According to r2SCAN with half a core hole, an O atom (neighbours In at 2.04 Å (which has 4 O), In at 2.12 Å (5 O), In at 2.15 Å (5 O); 2.58 Å from the defect) at an O vacancy (charge +2; the missing O was bonded to 3 In; nearest metals In at 2.4 Å, In at 2.5 Å, In at 3.0 Å, Zn at 3.1 Å and In at 3.2 Å) in amorphous In-Ga-Zn-O (In:Ga:Zn = 3:1:1) (remark: such values missed their lab check; a learned potential made the glass) has an oxygen K-edge absorption threshold shift ΔE relative to the same atom in the absence of the defect of 0.20 eV and an O K-edge NEXAFS centroid shift referenced to the same atom without the defect of -0.08 eV.
At the LAK on r2SCAN geometries level, an O atom (bonded to 2 In and 2 Ga; 3.75 Å from the defect) at interstitial H (charge +1; as a hydroxyl; nearest metals In at 2.5 Å, In at 2.7 Å, Ga at 2.7 Å, In at 2.7 Å and In at 2.9 Å) in amorphous oxide of In and Ga in the atomic ratio 2:1 (remark: such values missed their lab check; a learned potential made the glass) shows a C_Q(¹⁷O) of 1.39 MHz.
At the rev-vdW-DF2 level, the reaction Ni(dmap)2* → Ni(CH3N(CH3)CH2C(CH3)O)(dmap)* + H* on Ni/Si-terminated NiSi(111) precovered with 2.6 Si per nm² (1.54 nm² cell, dmap: 1-dimethylamino-2-propoxide) (remark: this method missed its lab check on clean surfaces' barriers; the barrier may be too high, as the path starts above the reactants' lowest state; the clean surface was searched harder than the layer; it binds differently on the clean surface) shows a transition-state destabilization relative to the clean surface, both energies referenced to the gas (positive = less stable) of 2.04 eV.
According to r2SCAN on HSE06 geometries, the zirconium–gallium complex (Zr(Al)–Ga(Al)) in sapphire (Al2O3) (charge 0, spin 1/2, about C1 symmetry, nucleus: O with 3 Al at 1.82 to 1.94 Å and 1 Zr at 2.09 Å, 2.09 Å from the atom with the most spin) (remark: this charge is never the stable one; in a test radical the isotropic part was over 25% off the all-electron value) has a ¹⁷O isotropic hyperfine coupling constant of -4.77 MHz and a uniaxial hyperfine constant b of the oxygen-17 nucleus (A∥ = a + 2b) of -5.21 MHz.
At the RPBE//rev-vdW-DF2 level, the reaction (CH3)3CNH2* → CH3C(CH2)(CH3)NH2* + H* on Rh(111) precovered with 3.0 PF3 per nm² (1.01 nm² cell) (remark: any barrier to entering the layer is left out) shows an apparent activation energy relative to the gas-phase reactant of 1.03 eV.
According to ωB97X-D3(BJ), the transition state for conversion of Ti(NH2)Cl3 and NH3 into Ti(NH2)2Cl2 and HCl by homogeneous vapor-phase protonolysis (singlet pathway) has a breaking Ti–Cl bond length of 3.29 angstrom, a Mayer bond order of the scissile titanium–chlorine bond of 0.19, a breaking H–N bond length of 1.38 angstrom, a Mayer bond order of the scissile hydrogen–nitrogen bond of 0.32, a distance between the Ti and N atoms of the bond being made of 1.97 angstrom and a Mayer bond index for the forming Ti-N bond of 0.88.
At the HSE06 on r2SCAN geometries level, an O atom (neighbours Ga at 1.85 Å (which has 3 O), Zn at 2.01 Å (4 O), In at 2.33 Å (5 O), In at 2.46 Å (6 O); 2.61 Å from the defect) at an O vacancy holding one H (charge -1; as H on metal; the missing O was bonded to 1 Ga and 3 Zn; nearest metals Ga at 1.8 Å, Zn at 1.9 Å, Zn at 2.5 Å, Zn at 2.9 Å and Zn at 3.3 Å) in amorphous In-Ga-Zn-O (In:Ga:Zn = 2:1:3) (remark: such values missed their lab check; a learned potential made the glass; it may ionize in a larger cell; metals trap two of the electrons, and in HSE06 such forms are almost never as stable as charge +1) shows a C_Q(¹⁷O) of 3.87 MHz and an EFG tensor asymmetry of 0.06.
At the HSE06-D3(BJ)//r2SCAN+rVV10 level, the etch step (*Si)SiBr3 + Br(g) → *Si• + SiBr4(g) (Br• breaking the last Si-Si back bond; once the site has reacted with 2 HBr) on H-terminated Si(111) with one H per top-layer Si atom (A = 1.15 nm² per surface cell) (remark: this method missed its lab check on barriers; its electronic state is in doubt; semilocal DFT tends to lower or remove radicals' barriers; the path was followed in a higher electronic state) shows an E_a from the adsorbed state of 0.83 eV and a reverse activation energy from the adsorbed products of 2.88 eV.
At the r2SCAN+rVV10 level, the band of the scissor of CH2 bonded to C and N (mixed with the antisymmetric deformation of CH3 bonded to C; one mode per cell) at the reacting site after the step O-H* + SiMe3(NEt2) → O-SiMe2(NEt2)* + CH4 on amorphous SiO2 with 4.1 OH/nm² (A_cell = 1.5 nm²) (remark: not checked against measurements; one small patch, and a learned potential made the glass; the product may have lower forms) shows an I_IR per cell (E ⊥ surface) of 0.1 km/mol.
According to transition-state theory with Eckart tunneling on ωB97M-V//ωB97X-D3(BJ), the gas-phase formation of MoO2(SiCl3)Br and SiBrCl3 from MoO2Br2 and Si2Cl6 by silylation (remark: not checked against measurements) has a base-10 logarithm of the high-pressure-limit probability of reaction per collision at 100 °C of -39.1, a base-10 logarithm of the high-pressure-limit probability of reaction per collision at 200 °C of -32.2, a base-10 logarithm of the high-pressure-limit probability of reaction per collision at 300 °C of -27.7 and a base-10 logarithm of the high-pressure-limit probability of reaction per collision at 400 °C of -24.5.
At the HSE06 level, O_ad on free-standing ML SnO (remark: at one charge the adatom has sunk in, nearly as a split interstitial; such values missed their lab check) shows a (0/2−) thermodynamic transition level above the valence band edge of 2.60 eV, a (0/2−) thermodynamic transition level below the conduction band edge of 1.40 eV and a charge-state transition energy E(0/-2) on the absolute vacuum scale of -3.50 eV.
At the GGA-PBEsol level, Zn_1 on Ag(111) (remark: the same calculation in r2SCAN+rVV10 missed its lab check on barriers) shows a lowest hopping diffusion barrier of 0.074 eV.
According to harmonic transition-state theory on r2SCAN+rVV10//rev-vdW-DF2, the reaction CH2CHCH* → C2H2* + CH2* on Co/Si-terminated CoSi2(110) (remark: the same calculation in rev-vdW-DF2 missed its lab check on barriers) has a log10 of the forward rate constant in s⁻¹ at 200 °C of 1.1, a log10 of the forward rate constant in s⁻¹ at 300 °C of 3.2, a log10 of the forward rate constant in s⁻¹ at 400 °C of 4.7 and a base-10 logarithm of the per-site reverse rate constant in s⁻¹ at 300 °C and unit coverages of 1.5.
According to r2SCAN on HSE06 geometries, the vacancy–magnesium complex (Va(N)–Mg(B)) in h-BN (at the measured lattice, charge +1, spin 1/2, about Cs symmetry, nucleus: N with 3 B at 1.44 Å, 2.44 Å from the atom with the most spin, mean of 2 alike) has a ¹⁴N NQCC of 0.25 MHz and a Voronoi spin population of the atom of 0.030 electrons.
According to r2SCAN+rVV10 on rev-vdW-DF2 geometries, an ordered monolayer of the carboxylic acid C12H22O2 (R-COOH → RCOO* + ½ H2, R = undec-10-enyl) on clean Mo(110) (packing density 4.77 molecules/nm², 1 per supercell) (remark: not checked against measurements; a carboxylate has bent over, and binds through its carbon too) has a grafting energy per molecule from the vapour onto the ungrafted surface (favourable when negative) of -3.30 eV.
According to RPBE on r2SCAN+rVV10 geometries, a shorted capacitor of polar (Pca21) Hf0.5Zr0.5O2 (001) on Ti-ended TiN(111) and under Pd(111) (8 cation planes thick, ordered alloy, rock-salt TiN and fcc Pd strained to fit the film, abrupt single-domain model, polarization counted from cubic fluorite) (remark: not checked against measurements; the top electrode is strained by up to 5.4%; such voltages were far off in lab checks, mostly with the wrong sign) has a built-in voltage V_bi (top minus bottom electron barrier, D = 0) of 1.70 V.